bare W(110), W atom (in ClOW; bonded to O and Cl, and to 3 W of the surface) of reacted WOCl4 (split into ClOW (on W) and 3 × Cl (on W)), coverage 0.88 per nm²
functional: PBEsol ΔSCF on r2SCAN+rVV10 geometries
remark: not checked against measurements; other products may be lower; less sure for a transition metal in a compound
core-level W 4f7/2 binding-energy shift (relative to W bonded to O and 4 Cl in gaseous WOCl4, after adding the adsorbate-free surface's work function): -6.00 eV

hydroxylated α-Al2O3(0001), with 15.3 bridging OH per nm², W atom (in F4W; bonded to 4 F, and to 3 O of the surface) of the adsorbed product of the step O-H* + O-WF5* → (O)2WF4* + HF (earlier: WF6 binds at O-H and loses F as HF), coverage 0.73 per nm²
functional: r2SCAN ΔSCF on r2SCAN+rVV10 geometries
remark: not checked against measurements; the product may have lower forms; less sure, as electrons probably drifted into a level that the hole pulls down; less sure for a transition metal in a compound
core-level W 4f7/2 binding-energy shift (relative to W bonded to 6 F in gaseous WF6): -5.18 eV
final-state (screening) part of the W 4f7/2 shift (relative to W bonded to 6 F in gaseous WF6): -1.95 eV